Simulation summary

YScInN3 in Pmmm was studied in WC (remark: doubtful: it includes the strain energy of another functional's geometry), where its mixing enthalpy with respect to Pmmm Sc2InN3 and Pmmm Y2InN3 equals 21.77 meV atom⁻¹.